Compound & Case & Method & Remark & net areal density of Ir atoms added per cycle at 400 °C [atoms/nm²] \\
\hline
Ir thermal ALD on Ir(111) from the precursor [Ir(acac)(CO)2] with consecutive CH3CH2I and H2 pulses & doses: 10 Pa for 2 s then 100 Pa for 10 s then 100 Pa for 10 s, with 5 s purges, acac: acetylacetonate & a mean-field microkinetic model on r2SCAN+rVV10//rev-vdW-DF2 (worse than guessing on published processes) & this model missed its lab check; the model has no sink for the precursor's carbon, so any that stays limits growth; unlimited, CVD-like growth from an endless supply of gas, with solid C favoured & 10 \\